1. ScTaCoZn (P4mm): DFT (r2SCAN) calculated E_g 0.00 eV
2. ZrMo2S8 (P-3m1): DFT (LDA) calculated E_g 0.47 eV
3. Pd2CuGa (P4/mmm), (001) plane strained biaxially by +0.8%: DFT (r2SCAN) (remark: without LO-TO splitting) maximum zone-center phonon frequency (no LO-TO splitting) 222 cm-1
4. FeSi2C6P6 (P-31m): rVV10 Θ_D (elastic) 347.4 K
5. XeC2O4F2 (C2/m), at 1 GPa: HSE06+D3(BJ) effective mass of electrons 1.94 m₀
6. Cr2FeGaN (P4/mmm): DFT-PBEsol (remark: doubtful) magneto-crystalline anisotropy energy (MAE) per volume (positive values favour an easy axis) 0.136 MJ/m³
7. rhombohedral UCdO4: DFT-PBEsol (remark: without LO-TO splitting) maximum zone-center phonon frequency (no LO-TO splitting) 643 cm-1
8. Al5SiS4 (I4/m), at 4 GPa: HSEsol DOS near E_F (about ±0.2 eV) 0.218 states/eV per atom